Simulation summary

## Sr2CuF8 (C2/m)
r2SCAN results
net spin moment: 0.1 μB per atom

## Zn3MnO4 (Pmmm)
optB86b-vdW results
net spin moment: 0.0 μB per atom

## orthorhombic Na2CoSe2 (Ibam, no. 72), spins 120° spiral
LDA results
net spin moment: 0.0 μB per atom

## cubic MnGa4 (Im-3m, no. 229), +3% shear strain between [110] and [001]
r2SCAN results
remark: not the ground state
net spin moment: 0.2 μB per atom